Simulation summary

Task: estimate the vdW-DF-C09 result for the (100) surface of ZrTiPt2Si2 (space group Pmn21) (5.8 Å film).
Answer: work function 4.3 eV

Q: What does PBEsol give for the (010) surface of PdAuSn8 (space group C222) (5.9 Å film)?
A: The work function is 4.1 eV.

Q: What does LDA give for the (0 0 1) surface plane of orthorhombic GaAl₂As₃ (space group #71) (22.4 Å thick)?
A: The work function is 4.9 eV.

Q: What does LDA give for a (110) film of V2CB (about 8 Å thick ({100} on the underlying cubic axes), with Ti for the outermost V)?
A: The work function is 4.9 eV.

Task: estimate the LDA result for the (1 1 0) surface plane of tetragonal LaAlGe (space group #109) (7.6 Å thick).
Answer: work function 3.8 eV

Task: estimate the PBEsol result for the (0 0 1) surface plane of orthorhombic FeTe₂ (7.8 Å thick) (remark: doubtful).
Answer: work function 4.8 eV

Q: What does PBE give for the (100) surface of Ti2CSi (space group Pmn21) (6.0 Å film)?
A: The work function is 3.9 eV.

Task: estimate the PBEsol result for the (10-10) surface plane of rhombohedral NiFe (space group #166) (4.3 Å thick).
Answer: work function 4.7 eV

Task: estimate the HSE06 result for substitutional bromine on the tellurium site (Br_Te) (next to 6 Bi) in a sheet of GeBi₂Te₄ (+3% in-plane biaxial strain, 6.25% Br doping) (remark: doubtful: the step to a band edge, which was taken from another method's bands, may not hold here).
Answer: work function 4.2 eV

Task: estimate the PBE+D3(BJ) result for a two-dimensional (2D) nanosheet of monoclinic HfSnS₂Se₂ (space group #6) (2 monolayers) (remark: doubtful).
Answer: work function 5.8 eV

Q: What does PBE give for the (1 1 0) surface plane of tetragonal RuIr (space group #123) (3.8 Å thick)?
A: The work function is 5.3 eV.

Q: What does PBE give for a two-dimensional (2D) nanosheet of 3R-MoSSe (4 monolayers) (remark: doubtful)?
A: The work function is 3.6 eV.

Task: estimate the LDA result for the (11-20) surface plane of rhombohedral PdPtTe₂ (space group #160) (6.0 Å thick).
Answer: work function 5.1 eV

Q: What does revPBE give for the (1 0 0) surface plane of orthorhombic TlInBi₂ (space group #51) (9.7 Å thick)?
A: The work function is 3.5 eV.

Task: estimate the PBE result for the (10-10) surface plane of trigonal ordered Zr₀.₅Ti₀.₅ (space group #164) (5.3 Å thick).
Answer: work function 3.8 eV

Q: What does PBE give for the (1 0 1) surface plane of tetragonal PtCuAl₄ (space group #123) (13.4 Å thick)?
A: The work function is 4.2 eV.